We ran BEEF-vdW on C2Ni5Pd (space group C2) (remark: doubtful: it includes the strain energy of another functional's geometry) and found that its energy of mixing from Ni3C and Pd3C in the R-3c structure is 29.64 meV/atom. We ran r²SCAN+rVV10 on NiPd5C2 (space group C2) (remark: doubtful: it includes the strain energy of another functional's geometry) and found that its energy of mixing from Ni3C and Pd3C in the R-3c structure is 28.01 meV/atom. We ran DFT (LDA) on C2Ni3Pd3 (space group C2) (remark: doubtful: it includes the strain energy of another functional's geometry) and found that its energy of mixing from Ni3C and Pd3C in the R-3c structure is 45.59 meV/atom.